Task: estimate the OFR2 result for the point defect Cd(Ti) in Cr3Si-type Ti3Pt (1 in 24).
Answer: D(E) averaged from about 0.4 eV below to about 0.4 eV above EF 1.157 states/eV per atom

Task: estimate the r2SCAN+rVV10 result for ordered Co3Al3.5Ga0.5 (space group Pm).
Answer: D(E) averaged from about 0.4 eV below to about 0.4 eV above EF 0.662 states/eV per atom